Computed values

DFT-r2SCAN gives monoclinic IrInS₄ (P2/m, monoclinic) an average nearest-neighbor distance at the 4-coordinate In site of 2.570 Å. DFT-PBEsol predicts that monoclinic CuInO₂ (C2, monoclinic) has an average nearest-neighbor distance at the 4-coordinate In site of 2.095 Å. DFT-r2SCAN predicts that monoclinic CsInSe₂ (C2/c, monoclinic) has an average nearest-neighbor distance at the 4-coordinate In site of 2.609 Å. DFT-r2SCAN gives monoclinic ordered LaAl₀.₇₅In₀.₂₅ (C2/m, monoclinic) an average nearest-neighbor distance at the 4-coordinate In site of 2.894 Å.